Simulation summary

r²SCAN run on rhombohedral Hg6O24PbSrTi8 (space group R3, no. 146), (10-11) surface plane finished: E_surf = 0.6 J/m2
r²SCAN run on monoclinic La-In-Bi compound LaInBi2 (space group P21/m, no. 11), (110) surface plane finished: E_surf = 0.6 J/m2